crystal  symmetry  theory  thermal expansion coefficient along the a axis at 300 K [10⁻⁶/K]  thermal expansion coefficient along the b axis at 300 K [10⁻⁶/K]  lattice thermal expansion coefficient (1/c)(dc/dT) at 300 K [10⁻⁶/K]
MgZnSn2As4  I-4  r²SCAN+rVV10  5.4  5.4  4.6
phenacite-type Ge3N4  -  DFT (r2SCAN)  1.5  1.5  2.0